* RbCo2O4 [Pmmn]: r2SCAN+U electrons per atom (filled shells, Rb 4p) 6.0, band centre from the valence band top (filled shells, Rb 4p) -9.93 eV, electrons per atom (filled shells, Co 3d) 7.0, band centre from the valence band top (filled shells, Co 3d) -2.77 eV, electrons per atom (filled shells, O 2p) 5.0, band centre from the valence band top (filled shells, O 2p) -3.13 eV
* CaScRh2 [P4/mmm]: r²SCAN colour CIELAB (L*) 78, colour CIELAB (a*) -3, colour CIELAB (b*) 21, colour CIELAB (C*) 22
* CuPt3La4 [Pmm2]: r²SCAN interband ε2 (0.5 eV) 50, interband ε2 (0.75 eV) 26, interband ε2 (1 eV) 19, interband ε2 (1.25 eV) 15, interband ε2 (1.5 eV) 13, interband ε2 (2 eV) 11
* Zn5Ni2Sr5 [C2/m]: r²SCAN states at the Fermi level 0.69 per eV per atom
* C14H22Cd2N6O12 [P-1]: r2SCAN+rVV10 hole mass (at 8° from [110]) 12 m_e, hole mass (at 7° from [1−10]) 18 m_e
* LaPbNaCl6 [P-31c]: r2SCAN+rVV10 calculated band gap 4.3 eV
* C14H16FeN2O6 [P21/c]: r2SCAN+rVV10 elastic constant (C11) 45.7 GPa, elastic constant (C12) 17.6 GPa, elastic constant (C13) 27.4 GPa, elastic constant (C22) 23.4 GPa, elastic constant (C23) 17.9 GPa, elastic constant (C33) 42.6 GPa
* ZnPd4La2Ge3 [P-4m2]: r²SCAN interband ε2 (0.5 eV) 89, interband ε2 (0.75 eV) 46, interband ε2 (1 eV) 24, interband ε2 (1.25 eV) 19, interband ε2 (1.5 eV) 17, interband ε2 (2 eV) 13